Calculated properties

## 2H-MoSe2 (space group P63/mmc) doped with 2.0×10²¹ cm⁻³ antimony occupying 6.25% of the selenium sites, bulk layered crystal, periodic array of neutral dopants, at the undoped r2SCAN+rVV10 lattice, no spin-orbit coupling
LAK on r²SCAN+rVV10 geometries results
remark: not checked against measurements
proportion of the CBM wavefunction residing on Sb: 2.1 %
conduction band edge spin splitting (minority minus majority): 0.045 eV